Computed values

trigonal InGaPSb in P3m1, substitutional Si on the P site (SiP), with 25% silicon by WC → DOS within ~0.4 eV of EF 0.168 states/eV per atom
cubic Ti4Co7Ge6 in Im-3m, substitutional Zn on the Ge site (ZnGe), substitution level 1/12 by r²SCAN → a 7.587 Å, avg. dopant–NN distance (5 neighbors) 2.453 Å, change in average atomic volume -0.164 %
AgBC4N4 in P-43m, Cl substituting for C, 6.25% Cl by TASK → calculated energy gap between occupied and unoccupied states 1.470 eV
MnS2, sheet by PBEsol+DMFT → maximum long-time d-shell magnetic moment in the paramagnetic phase 3.162 μB, highest instantaneous on-site magnetic moment of the d electrons 3.395 μB
InGa4P5 in R3m, (11-20) surface, 7.8 Å film by HSE → surface energy γ 0.76 J m⁻²
tetragonal Hf2PdCu in P4/mmm, (110) surface, 4.6 Å thick film by r²SCAN+SOC (remark: doubtful: it includes the strain energy of another functional's geometry) → surface energy γ 1.81 J m⁻²
tetragonal CdHg2ZnS4 in I-42m, (100) surface, 14.3 Å thick film by HSE → ⟨dNN⟩ 2.380 Å, vertical distance between the film's topmost and bottommost nuclei 14.78 Å, minimum nearest-neighbour distance 2.257 Å
rocksalt potassium chloride, neutral vacancy on the K sublattice (VK), 32 atoms/cell by mBJ → cell spin magnetic moment 1 μB, highest spin moment of any atom 0.139 μB